| Crystal | Space group | Case | Theory | Result | experiment |
|---|---|---|---|---|---|
| WSe3 | P6/mmm | - | GGA-PBE | mass density 5.321 g/cc; average nearest-neighbor distance ⟨d_NN⟩ 2.479 Å; cell parameter a 9.599 Å; unit-cell edge length c 4.937 Å; average distance from the Se site to its 2 nearest neighbors 2.482 Å | - |
| ZnSnBr6 | R-3 | - | GGA-PBEsol | mass density 5.043 g/cc; average nearest-neighbor distance ⟨d_NN⟩ 2.608 Å; cell parameter a 6.534 Å; unit-cell edge length c 17.73 Å; average distance from the Sn site to its 6 nearest neighbors 2.646 Å | - |
| Ni5Co5ZrCa | Cmm2 | - | DFT-LDA | mass density 8.103 g/cc; average nearest-neighbor distance ⟨d_NN⟩ 2.383 Å; cell parameter a 4.731 Å; cell length b 8.124 Å; unit-cell edge length c 7.671 Å; average distance from the Zr site to its 18 nearest neighbors 2.924 Å | - |
| NiCr2O4 | Fd-3m | +1.5% biaxial strain in the (001) plane | r2SCAN meta-GGA | mass density 5.278 g/cc; average nearest-neighbor distance ⟨d_NN⟩ 1.965 Å; d_min(Ni–first shell) 1.958 Å; maximum distance from Ni to its first-shell neighbors 1.958 Å; relative change in the (001) interplanar spacing -2.877 % | unstrained NiCr2O4 (spinel, Fd-3m): density = 5.27 g/cm³ |
| w-BN | - | - | r2SCAN meta-GGA | mass density 3.495 g/cc; average nearest-neighbor distance ⟨d_NN⟩ 1.561 Å; cell parameter a 2.544 Å; unit-cell edge length c 4.208 Å; average distance from the B site to its 4 nearest neighbors 1.565 Å | density = 3.48 g/cm³ (wurtzite, 300 K), a = 2.553, c = 4.228 Å (wurtzite, XRD) |
| Mn3Ge | P63/mmc | - | GGA-PBE | mass density 8.186 g/cc; average nearest-neighbor distance ⟨d_NN⟩ 2.515 Å; cell parameter a 5.163 Å; unit-cell edge length c 4.174 Å; average distance from the Ge site to its 12 nearest neighbors 2.588 Å | a = 5.347 Å (D0_19, composition Mn3.4Ge) |
| MoAlC | P31m | - | GGA-PBEsol | mass density 6.313 g/cc; average nearest-neighbor distance ⟨d_NN⟩ 2.065 Å; cell parameter a 5.165 Å; unit-cell edge length c 4.608 Å; average distance from the Al site to its 3 nearest neighbors 2.061 Å | - |
| Ge2HfN4 | P21/m | - | GGA-PBEsol | mass density 6.626 g/cc; average nearest-neighbor distance ⟨d_NN⟩ 1.875 Å; cell parameter a 8.035 Å; cell length b 3.183 Å; unit-cell edge length c 8.216 Å; angle β between the conventional lattice vectors a and c 115.1 deg | - |